Simulation summary

When a sheet of Mg2SeI2 [P-3m1] (1 layer) is calculated with r²SCAN+D3(BJ), the electron affinity is 3.20 eV.
When a two-dimensional crystal of ZrSe₃ [P2₁/m] (2-layer-thick film) is calculated with r²SCAN+D3(BJ), the electron affinity is 4.92 eV.
When Li₂O (001) [P4₂/mnm] (film thickness 18.4 Å) is calculated with DFT-PBEsol, the electron affinity is 1.78 eV.
When the (010) surface of HfSnO4 [P2/c] (11.5 Å film) is calculated with DFT-HSE06, the electron affinity is 3.62 eV.
When In₂GeTe (110) [I4̄2d] (film thickness 6.8 Å) is calculated with DFT (LDA), the electron affinity is 4.39 eV.
We ran DFT-r2SCAN on the (010) surface of HgZnSe2 [Cm] (4.1 Å film) and found that its electron affinity is 3.85 eV.
We ran HSEsol on AgKF₆ (112̄0) [R3̄m] (film thickness 11.5 Å) and found that its electron affinity is 7.95 eV.
When the (10-10) surface of Pb3Sn3S2Se4 [P-3m1] (10.9 Å film) is calculated with DFT (LDA), the electron affinity is 4.44 eV.
When the (11-20) surface of LaPdP [P63/mmc] (6.3 Å film) is calculated with DFT-r2SCAN, the electron affinity is 3.36 eV.
We ran HLE16 on Te_I in a sheet of MnCa₂I₆ (site fraction 1/24) (remark: doubtful) and found that its electron affinity is 6.84 eV.
We ran r²SCAN+rVV10 on the (10-11) surface of PbMn2Cl6 [P-31m] (12.4 Å film) and found that its electron affinity is 3.71 eV.
When SnBi₂FeO₆ (010) [P2₁/c] (film thickness 6.0 Å) is calculated with DFT-PBEsol, the electron affinity is 3.84 eV.
When Al₂BAs₃ (100) [Imm2] (film thickness 11.2 Å) is calculated with MS-B86bl, the electron affinity is 4.17 eV.
When the (110) surface of Ni2Ge3O8 [C2/m] (4.9 Å film) is calculated with HSE03, the electron affinity is 4.19 eV.
We ran DFT-r2SCAN on Zn₂Cd₃Se₂Te₃ (112̄0) [R3m] (film thickness 6.5 Å) and found that its electron affinity is 3.71 eV.
When Cd₅SSe₂Te₂ (010) [Cm] (film thickness 4.4 Å) is calculated with HISS, the electron affinity is 3.31 eV.
When Cd₂Pb₄S₃Se₃ (010) [C2/m] (film thickness 18.5 Å) is calculated with DFT-r2SCAN, the electron affinity is 3.72 eV.
We ran DFT-HSE06 on MoBaSbO₆ (112̄0) [P312] (film thickness 5.4 Å) (remark: doubtful) and found that its electron affinity is 5.03 eV.
When neutral Cu_S (next to 3 Cu and 1 Zr) in a sheet of ZrCu₂S₃ (simulation box of 36 atoms) is calculated with DFT-HSE06 (remark: doubtful), the electron affinity is 4.18 eV.
We ran SCAN+rVV10 on a sheet of Sb2AsS2 [C2/m] (1 layer) and found that its electron affinity is 3.51 eV.
When a sheet of MgV2Cl6 [C2/m] (1 layer) is calculated with SCAN+rVV10 (remark: not the ground state), the electron affinity is 2.75 eV.
We ran DFT-PBEsol on TlMgO₆I (112̄0) [P312] (film thickness 7.8 Å) and found that its electron affinity is 6.97 eV.
We ran DFT-HSE06 on MgSrH₄ (010) [Cmc2₁] (film thickness 6.6 Å) and found that its electron affinity is 1.89 eV.
When KNCO (112̄0) [R3m] (film thickness 10.4 Å) is calculated with r²SCAN+rVV10, the electron affinity is 0.94 eV.